{"compound": "Zn3S2Te", "space_group": "P3m1, No. 156", "method": "HSEsol", "computed smallest direct gap [eV]": 1.145}